formula & space group & system & method & remark & result \\
\hline
Ti$_{3}$Si & I4/mmm & - & r²SCAN & - & D(E) averaged from about 0.2 eV below to about 0.2 eV above E$_{F}$ 0.803 states/eV per atom; mean carrier speed at the Fermi energy 2.835 10⁵ m/s; polarization-averaged intraband plasma energy 3.689 eV; ab-plane unscreened plasma frequency 3.933 eV; unscreened plasma frequency along c 3.144 eV; orientation-averaged ρλ product 12.87 10⁻¹⁶ Ω m² \\
Sc$_{2}$GeS & R$\bar{3}$m & in the Sc$_{2}$SiS lattice & HSE & - & D(E) averaged from about 0.2 eV below to about 0.2 eV above E$_{F}$ 0.180 states/eV per atom; mean carrier speed at the Fermi energy 6.344 10⁵ m/s \\
Ti$_{4}$O & Pm$\bar{3}$m & - & HSE & - & D(E) averaged from about 0.2 eV below to about 0.2 eV above E$_{F}$ 0.478 states/eV per atom; G$_{H}$ 105.7 GPa; Young's modulus (Voigt–Reuss–Hill average) 262.8 GPa; elastic stiffness c11 276.2 GPa; elastic stiffness c12 117.8 GPa; elastic stiffness c44 128.2 GPa \\
BaPdSiGe₂ & I4mm & under biaxial strain of +2% in the (100) plane & DFT-LDA & - & D(E) averaged from about 0.2 eV below to about 0.2 eV above E$_{F}$ 0.364 states/eV per atom; energy difference ΔE with respect to the unstrained lattice 6.789 meV atom⁻¹; average in-plane stress (tensile positive) 2.640 GPa \\
InAuNiSn & P3m1 & - & r²SCAN & - & D(E) averaged from about 0.2 eV below to about 0.2 eV above E$_{F}$ 0.482 states/eV per atom; mean carrier speed at the Fermi energy 7.925 10⁵ m/s; polarization-averaged intraband plasma energy 7.026 eV; ab-plane unscreened plasma frequency 7.805 eV; unscreened plasma frequency along c 5.127 eV; orientation-averaged ρλ product 9.261 10⁻¹⁶ Ω m² \\
ZrNi$_{2}$P$_{2}$ & I4/mmm & +0.5% (100) biaxial strain & GGA-PBEsol & - & D(E) averaged from about 0.2 eV below to about 0.2 eV above E$_{F}$ 0.393 states/eV per atom; energy difference ΔE with respect to the unstrained lattice 0.745 meV atom⁻¹; average in-plane stress (tensile positive) 1.699 GPa \\
Pd$_{5}$SnP & P4/mmm & - & HSE & - & D(E) averaged from about 0.2 eV below to about 0.2 eV above E$_{F}$ 0.372 states/eV per atom \\
Ba$_{2}$Mg$_{3}$Ag & R$\bar{3}$m & - & rVV10 & - & D(E) averaged from about 0.2 eV below to about 0.2 eV above E$_{F}$ 0.949 states/eV per atom \\
φ-AgIn2 & I4/mcm & - & BEEF-vdW & - & D(E) averaged from about 0.2 eV below to about 0.2 eV above E$_{F}$ 0.439 states/eV per atom \\
Ga$_{2}$AlAs$_{3}$ & P$\bar{3}$m1 & - & MS1 & - & D(E) averaged from about 0.2 eV below to about 0.2 eV above E$_{F}$ 0.491 states/eV per atom \\
Ti$_{3}$Mo$_{3}$Ge$_{2}$Si & P$\bar{6}$2m & [0001] axis strained by +2%, remaining dimensions unchanged & r²SCAN & - & D(E) averaged from about 0.2 eV below to about 0.2 eV above E$_{F}$ 0.823 states/eV per atom; energy difference ΔE with respect to the unstrained lattice 5.205 meV atom⁻¹; σ$_{uniaxial}$ (tensile > 0) 5.153 GPa \\
Mg$_{2}$Ir$_{3}$Sb & P$\bar{3}$m1 & - & vdW-DF-cx & doubtful: the average over energy may be far from the value at the Fermi level itself, and can even change the other way & D(E) averaged from about 0.2 eV below to about 0.2 eV above E$_{F}$ 0.493 states/eV per atom \\
RhCuTe$_{4}$ & P2/m & at 2 gigapascals & optB88-vdW & - & D(E) averaged from about 0.2 eV below to about 0.2 eV above E$_{F}$ 0.394 states/eV per atom \\
TiNbVW & F$\bar{4}$3m & +0.75% (001) biaxial strain & GGA-PBEsol & - & D(E) averaged from about 0.2 eV below to about 0.2 eV above E$_{F}$ 1.642 states/eV per atom; mean carrier speed at the Fermi energy 3.875 10⁵ m/s; energy difference ΔE with respect to the unstrained lattice 1.337 meV atom⁻¹; average in-plane stress (tensile positive) 1.857 GPa \\
Zr$_{2}$CAs & P6$_{3}$/mmc & in the Ti$_{2}$CAs lattice & BEEF-vdW & - & D(E) averaged from about 0.2 eV below to about 0.2 eV above E$_{F}$ 0.508 states/eV per atom \\
ZrNb$_{2}$Mo$_{3}$ & P4/mmm & in the TiNb$_{2}$Mo$_{3}$ lattice & WC & - & D(E) averaged from about 0.2 eV below to about 0.2 eV above E$_{F}$ 0.926 states/eV per atom \\